crystal & space group & method & computed minimum direct band gap [eV] & computed SOC-corrected band gap [eV] & computed lowest direct energy gap with spin–orbit effects [eV] \\
\hline
Lu$_{6}$Si$_{4}$O$_{17}$ & P2/c, #13 & hybrid DFT (HSE06) & 6.25 & 6.23 & 6.23 \\